1. Pb4STe2Se [I4/mmm]: MACE-MPA-0 (machine-learned potential) (remark: doubtful: the cell and its end members may not have kept one structure) energy of mixing from Pb4STe3 and Pb4SSe3 in the P4/mmm structure 8.667 meV/atom
2. MgYRh [Pnma], Zn-for-Mg substitution (ZnMg), 1 out of 8: mBEEF density of states within about 0.4 eV of the Fermi level 0.489 states/eV per atom